Within HSE06, Mo on Hf's site in monoclinic HfO2 (P21/c) (charge -1, spin 3/2, about C1 symmetry, nucleus: Hf with 7 O at 2.03 to 2.24 Å, 3.35 Å from the atom with the most spin) (remark: hardly checked against measurements for such a metal; the isotropic part lacks core polarization) is found to have an isotropic ¹⁷⁷Hf hyperfine coupling a of 4.80 MHz and an axial ¹⁷⁷Hf hyperfine coupling b (A∥ = a + 2b) of -0.19 MHz.